Computed values

C15H20N2O2 (space group C2) / r2SCAN+rVV10 / electron occupation of the 2p subshell per nitrogen atom 3.9 / occupied N 2p band center relative to the valence band maximum -5.03 eV